DFT results

According to r2SCAN with semicore states, an O atom (bonded to 3 In and 1 Ga at 1.87 to 2.41 Å) in In-Ga-Zn oxide (amorphous, 4:1:1 metal atomic ratio) (pristine structure from quench run 3) (remark: such values missed their lab check; a learned potential made the glass) has a ¹⁷O quadrupole coupling constant (C_Q) of 3.49 MHz.

At the LAK on r2SCAN geometries level, an O atom (bonded to 2 In and 2 Zn at 1.97 to 2.12 Å) in In-Ga-Zn oxide (amorphous, 5:1:6 metal atomic ratio) (pristine structure from quench run 3) (remark: such values missed their lab check; a learned potential made the glass) shows a ¹⁷O quadrupole coupling constant (C_Q) of -2.77 MHz.